First-principles data

tetragonal DyPtSb [I-4m2], +1% uniaxial deformation along [001] | MACE-MPA-0 (machine-learned potential) | mean atomic volume: 24.0 Å3/atom
trigonal Co2AgCuAl6 [P3m1] | AM05 | density of states within about 0.2 eV of the Fermi energy: 0.370 states/eV per atom
spinel-type lithium molybdate | LAK | m_e*: 2.48 m_0
monoclinic AgGe2As3 [Cc] | PBEsol | calculated electronic band gap: 0.00 eV
orthorhombic CdSnSSe [Pmm2], under an applied pressure of 4 GPa | LDA | density of states within about 0.2 eV of the Fermi energy: 0.270 states/eV per atom
Co3N [P6322], spins alternating (0001) planes | PBEsol | mean atomic volume: 9.2 Å3/atom
rhombohedral Pb2Se3 [R-3c], (0001)-plane biaxial strain: +0.5% | HSE06 | calculated electronic band gap: 0.00 eV
monoclinic CuNb13O33 [C2/m], (100)-plane biaxial strain: +1.5% | CAM-B3LYP (remark: doubtful: the k-mesh, or the interpolation on it, may be too coarse) | calculated electronic band gap: 5.96 eV
tetragonal Cs2TaOBr5 [I4mm], under an applied pressure of 3 GPa | ωB97X | calculated electronic band gap: 7.66 eV
6R-tantalum disulfide, (0001)-plane biaxial strain: -4.5% | LDA | density of states within about 0.2 eV of the Fermi energy: 0.538 states/eV per atom
cubic SrVO3, +1% uniaxial deformation along [110] | PBEsol | density of states within about 0.2 eV of the Fermi energy: 0.320 states/eV per atom | degree of spin polarisation around E_F: 10.48 % | energy relative to the unstrained structure: 0.944 meV per atom | uniaxial stress (tension positive): 2.894 GPa
monoclinic TaNb2Ni2Al7 [Cm], under an applied pressure of 16 GPa | r2SCAN | density of states within about 0.4 eV of the Fermi energy: 0.517 states/eV per atom
rhombohedral C6H18B3Cl6N3Ge3 [R3c] | rVV10 (remark: without LO-TO splitting) | ω_max(Γ): 3444 cm-1
monoclinic La3Cu2Ge4 [C2/m], [100] axis strained by +2.4%, remaining dimensions unchanged | MACE-MPA-0 (machine-learned potential) | energy relative to the unstrained structure: 4.518 meV per atom | uniaxial stress (tension positive): 2.577 GPa
cubic MoMnIrGe [F-43m], -2% uniaxial deformation along [001] | r2SCAN (remark: doubtful) | density of states within about 0.2 eV of the Fermi energy: 0.312 states/eV per atom | mean Fermi velocity ⟨v_F⟩: 3.216 10⁵ m/s | degree of spin polarisation around E_F: 79.51 % | largest local spin magnetic moment μ_spin: 3.243 Bohr magnetons | orbital magnetic moment of the most magnetic element: 0.050 Bohr magnetons | energy relative to the unstrained structure: 3.880 meV per atom
WCo4Ti5 [P4/mmm] | MS-PBEl (remark: doubtful: it includes the strain energy of another functional's geometry) | heat of formation: -0.30 eV atom⁻¹